[HSE06] F_i near the a-HfO2/a-InGaZn4O7 interface, z = 4.6 Å into a-HfO2 (z = 0 at interface 1), nearest bonded atoms 2 Hf at q = +1 and 3 Hf at q = -1 (remark: one site in one model; this method missed its lab check): isotropic O-17 hyperfine coupling constant of the atom with the largest spin density, charge state 0 = -36.3 MHz